Computed values

c-silicon, B_Si-Co_i pair, defect charge 0, point group C3v
functional: HSE06 at r2SCAN's lattice
average B–Si bond length (4 bonds of the defect B, 64-site supercell, single k-point): 2.144 Å

gaseous LaCl3(PMe3)⁺, doublet, cation of: trichloro(trimethylphosphine)lanthanum
functional: ωB97X-D3(BJ)
q_Hirshfeld(La): 0.96 e
Hirshfeld charge on each Cl atom: -0.25 e
Hirshfeld q(PMe3): 0.79 e
Hirshfeld spin on La: 0.04
Hirshfeld spin population on each Cl atom: 0.05
sum of Hirshfeld atomic spin populations over the PMe3 ligand: 0.80